DFT results

Ga2Te5 (space group Cmc21), sheet, 2 layers / rVV10 (remark: doubtful) / conduction band minimum below the vacuum level 4.3 eV
Ta4RhCo (space group P4/mcc) / DFT (r2SCAN) / density of electronic states g(E) within roughly 0.4 eV on either side of the Fermi level 0.797 states/eV per atom
V2InYO8 (space group I-4m2, No. 119) / DFT (r2SCAN) / directionally averaged hole effective mass (harmonic mean) 3.869 m0
Al3GaIn2N6 (space group Pm, No. 6) / B3PW91 / computed largest spacing between adjacent energy levels near the Fermi level 2.926 eV / computed HOMO-LUMO gap 2.926 eV
CuMgSi (space group P31m, No. 157) / DFT-PBEsol / density of electronic states g(E) within roughly 0.4 eV on either side of the Fermi level 0.382 states/eV per atom
keatite (silicon dioxide), As dopant on a Si site (As_Si) (site 1 of 2), 1 of 12 replaced / SevenNet-l3i5+D3(BJ) (machine-learned potential) / energy of substitution 6.4 eV
ordered Hf1.5Ti0.5Pd (space group P4mm, No. 99) / r2SCAN+SOC (remark: doubtful: it includes the strain energy of another functional's geometry) / E_form -0.5 eV per atom
AuPtCa2(110) slab (space group P4/mmm, No. 123), 9.9 Å thick / hybrid DFT (HSE06) (remark: doubtful: it includes the strain energy of another functional's geometry) / surface formation energy 0.7 J/m^2
BaCu4P2 (space group R-3m), (10-11) surface, 6.9 Å film / PET-MAD-S 1.6 (machine-learned potential) (remark: doubtful: the cells may differ in a second way, such as a distortion that only some of them made, so their differences needn't come from the stated change) / surface formation energy 0.8 J/m^2
GaZn2LaGe (space group P4/nmm, No. 129) / DFT (r2SCAN) / lattice parameter a 4.309 Å / unit-cell parameter c 10.50 Å
Co7Hf4Ge6 (space group Im-3m, No. 229), Ni dopant on a Co site (Ni_Co) (6-fold site), 1 of 14 replaced / DFT (LDA) / density of electronic states g(E) within roughly 0.4 eV on either side of the Fermi level 0.538 states/eV per atom
AlTa4C3 (space group P63/mmc, No. 194), Ru dopant on a Ta site (Ru_Ta) (6-fold site), x_Ru = 12.5% / DFT (r2SCAN) / density of electronic states g(E) within roughly 0.4 eV on either side of the Fermi level 0.344 states/eV per atom